| formula | space group | system | theory | remark | highest-frequency Γ mode without LO–TO splitting [1/cm] |
|---|---|---|---|---|---|
| trigonal Mg₂O₃Zn | P3̄m1 | - | PBEsol | without LO-TO splitting | 615 |
| AgCrO2 | R-3m | on the lattice of NaCrO2 | MACE-MPA-0 (machine-learned potential) | without LO-TO splitting | 546 |